Calculated properties

β-Si3N4(0001) with 6.0 OH and 6.0 NH per nm², carrying the product of O-H* + MoOF4 → O-MoOF3* + HF, H2 adsorbed, cell footprint 1.50 nm², gas pressure set to 10 Pa by transition-state theory on rev-vdW-DF2//r2SCAN+rVV10 (remark: not checked against measurements; the precursor's own reaction is doubtful; the slab has a lower form) → log10(equilibrium coverage) of the molecularly adsorbed species at 250 °C, as a fraction of sites and with reactions neglected -8.1
otherwise H-terminated Ge(110), reaction NH3(g) → NH2* + H* (dissociative adsorption) at two bonded surface atoms (bare Ge and bare Ge), 1.36 nm² supercell by r2SCAN+rVV10 → ZPE(TS) − ZPE(adsorbed state) -0.20 eV, ZPE(TS) − ZPE(separated reactants) -0.07 eV, ΔE_ZPE of adsorption, prior to reaction 0.13 eV, zero-point vibrational energy (ZPVE) correction to the reaction energy of the product relative to the separated reactants -0.03 eV
clean (110) surface of molybdenum, C atom (bonded to 2 H, O and C) of intact adsorbed EtOH, adsorbate coverage of 0.89 per nm² by RPBE ΔSCF on r2SCAN+rVV10 geometries (remark: not checked against measurements) → core-level C 1s binding-energy shift (relative to C bonded to 2 H, O and C in gaseous EtOH, after adding the adsorbate-free surface's work function) -1.17 eV
InGaZnO4 (amorphous), O atom (bonded to 1 Ga and 2 Zn; 3.17 Å from the defect) at an O vacancy holding one H (charge -1; as H on metal; the missing O was bonded to 1 In, 1 Ga and 1 Zn; nearest metals In at 1.6 Å, Ga at 1.7 Å, Zn at 2.5 Å, Zn at 2.7 Å and Ga at 3.7 Å) by HSE06 on r2SCAN geometries (remark: such values missed their lab check; a learned potential made the glass; metals trap two of the electrons, and in HSE06 such forms are almost never as stable as charge +1) → C_Q (e²qQ/h) of ¹⁷O 4.39 MHz
bare Pt(111) slab, one impact of a neutral 6.8 eV Xe atom, projectile launched 45° from the normal, aimed to miss one top-layer platinum atom by 1.63 Å and another by 1.95 Å, 0 K substrate, taken when the projectile feels the strongest force by DFT (r2SCAN) (remark: not checked against measurements; one trajectory, not a mean) → PE vs. resting slab + distant projectile 2.69 eV
orthorhombic ZrGe2 (zirconium digermanide) (#63), at the r2SCAN equilibrium geometry, lattice constants ordered c < a < b by PBEsol + Boltzmann transport with a constant mean free path (remark: the same calculation in r2SCAN missed its lab check; so anisotropic that a polycrystal's value can lie far from the mean) → apparent carrier concentration from the magnitude of the mean Hall coefficient at 295 K 0.306 ×10²² cm⁻³, Hall mobility per nm of mean free path at 295 K 8.24 cm²/Vs
amorphous indium zinc oxide with an atomic In:Zn ratio of 5:1, In atom (bonded to 6 O at 2.14 to 2.31 Å), pristine, quenched model 2 by r2SCAN with semicore states (remark: such values missed their lab check, which had only other elements; a learned potential made the glass; the sign means little, as η is near 1) → ¹¹⁵In nuclear quadrupole coupling constant (C_Q) 200 MHz
wurtzite Al0.75Sc0.25N doped with 2.08% Y on the cation sites, unstressed single-domain crystal, disorder represented by a single Al35Sc12YN48 quasirandom cell by DFT-PBEsol (remark: not checked against measurements) → 33 component of the piezoelectric stress tensor e 2.36 C m⁻², 31 component of the piezoelectric stress tensor e -0.74 C m⁻², 15 component of the piezoelectric stress tensor e -0.30 C m⁻², piezoelectric modulus e31,f of a laterally clamped film -2.10 C m⁻²
unsupported (110) nanosheet comprising 8 cationic layers of m-ZrO2 (P21/c), O → 2 F substitution, 2 per 39 Å² on each side by r2SCAN on r2SCAN+rVV10 geometries (remark: not checked against measurements) → E_surf (mean of both faces, relative to the crystal and free HF and H2O at 0 K) -0.4 J/m2, E_rel w.r.t. bulk monoclinic P21/c, HF(g) and H2O(g) at 0 K -129.1 meV per cation, formation energy of the F-substituted slab from the clean slab and HF with loss of H2O, per O replaced by 2 F (negative if favourable) -2.311 eV, absolute vacuum-level difference between the two surfaces 0.00 eV
gaseous LuMe2, name: dimethyllutetium by r2SCAN-D4//ωB97X-D3(BJ) (remark: not checked against measurements) → vertical ionization potential 6.09 eV, adiabatic ionisation potential (AIP) 5.96 eV, electron affinity at the fixed neutral geometry 0.76 eV, adiabatic electron affinity 0.80 eV, vertical detachment energy (VDE) of the anion 0.81 eV
zinc-blende gallium arsenide (#216), Mn_Ga defect, charge state -1, 5 unpaired electrons, free-carrier scattering neglected, defect concentration 1 × 10²⁰ cm⁻³ by HSE06 (partly with r2SCAN force constants) + T-matrix and Boltzmann transport (remark: the same calculation in r2SCAN missed its lab check on dopants that give free carriers; the defect's scattering is probably a little low; leaves out scattering by the defect's spin or reorientation) → mean phonon-defect scattering rate τ⁻¹ at 0.5 THz from the force-constant perturbation VK alone 0.025 ns⁻¹, mean phonon-defect scattering rate τ⁻¹ at 1 THz from the force-constant perturbation VK alone 0.52 ns⁻¹, mean phonon-defect scattering rate τ⁻¹ at 1.5 THz from the force-constant perturbation VK alone 5.9 ns⁻¹, mean phonon-defect scattering rate τ⁻¹ at 2 THz from the force-constant perturbation VK alone 62 ns⁻¹, mean phonon-defect scattering rate τ⁻¹ at 3 THz from the force-constant perturbation VK alone 32 ns⁻¹, mean phonon-defect scattering rate τ⁻¹ at 4 THz from the force-constant perturbation VK alone 2.1 ns⁻¹
gaseous Zn(SiMe3)2⁺, doublet, cation of: bis(trimethylsilyl)zinc by ωB97X-D3(BJ) → ZPVE 6.085 eV